DFT results

H-terminated Si(001)-(2×1) under −3.0% in-plane strain, reaction SiH4(g) + H* → SiH3* + H2(g) (exchange with a surface group; the molecule's Si atom gives one of its own H atoms to the leaving group, and takes the surface's) at a surface Si atom, 2.22 nm² slab cell / transition-state theory on ωB97M-V//r²SCAN+rVV10 with a CCSD(T) cluster correction (remark: not checked against measurements) / log10 of the rate of crossing the barrier in s⁻¹ (from the gas at 1 Torr, per free site, 400 °C): -12.2 / log10 of the rate of crossing the barrier in s⁻¹ (from the gas at 1 Torr, per free site, 600 °C): -8.1 / log10 of the rate of crossing the barrier in s⁻¹ (from the gas at 1 Torr, per free site, 800 °C): -5.4 / log10 of the rate of crossing the barrier in s⁻¹ (from the gas at 1 Torr, per free site, 1000 °C): -3.5